Calculated properties

1. WSe$_2$, tungsten recoil atom, 2H polytype (6 Se neighbours), 150-atom box at 0 K on the r2SCAN+rVV10 lattice, knock-on velocity parallel to [-0.32 1 -0.68 -0.47], 16° from head-on at a bonded neighbour, clearing the Se atom 2.4 Å ahead by 0.7 Å: r2SCAN molecular dynamics (remark: not checked against measurements) E$_{stored}$ (relaxed defects, E$_{PKA}$ = 29.7 eV) 8.57 eV, E$_{stored}$ (relaxed defects, E$_{PKA}$ = 39.1 eV) 14.10 eV, E$_{stored}$ (relaxed defects, E$_{PKA}$ = 42.8 eV) 6.83 eV
2. InGaAs2, recoiling Ga atom, CuAu-ordered zinc blende structure, bonded to 4 As, 144-atom cell at 0 K, kicked about 3° off [100], 51° from pointing at a bonded neighbour, on a line that passes 1.9 Å from the As atom 4.5 Å ahead, one trajectory after a recoil of 17.2 eV: RPBE on r2SCAN geometries (remark: not checked against measurements) E$_{stored}$ (relaxed defect configuration) 4.06 eV